DFT results

We ran r²SCAN+SOC on the (10-10) surface of Y3RhGa3Sn2 (P-62m) (12.4 Å film) (remark: doubtful: it includes the strain energy of another functional's geometry) and found that its surface formation energy is 0.90 J/m^2.
When the (100) surface of LaYSbO2 (I4mm) (9.8 Å film) is calculated with PBEsol (remark: doubtful), the workfunction is 2.77 eV.
When the (10-10) surface of Mg3PdAl3Ge2 (P-62m) (11.7 Å thick film) is calculated with LDA, the D(E) averaged from about 0.2 eV below to about 0.2 eV above E_F is 0.307 states/eV per atom.
When the (010) surface of Ti4W (P21/m) (9.1 Å film) is calculated with PET-MAD-S 1.6 (machine-learned potential), the surface formation energy is 2.23 J/m^2.
When a slab model of the (001) surface of Mg4Y3Cu2 (about 8 Å thick, orientation given in the ordered crystal's axes, with lanthanum in place of the outermost yttrium) is calculated with BEEF-vdW, the calculated band gap E_g is 0.00 eV.
When the point defect Nb_Pt⁰ (next to 3 Nb and 9 Pt) in NbPt7 (C2/m) (32-atom host supercell) is calculated with r²SCAN, the D(E) averaged from about 0.4 eV below to about 0.4 eV above E_F is 0.683 states/eV per atom.
When the point defect Cu_Pb (site 2 of 3) in Pb6STe5 (P-3m1) (1 out of 24) is calculated with PBEsol, the calculated largest gap near E_F is 0.414 eV and the calculated E_gap (HOMO-LUMO) is 0.000 eV.
We ran LDA on a neutral S vacancy (next to 3 Sb) in Bi3SbS3Te3 (Cm) (30-atom cell, from the pure elements) (remark: doubtful: it includes the strain energy of another functional's geometry) and found that its defect formation enthalpy ΔH_f is 1.68 eV.